Simulation summary

Q: What does HSE03 give for Ta7Ir6 (10-11) in R-3m, No. 166 (4.5 Å thick film)?
A: The work function is 4.3 eV.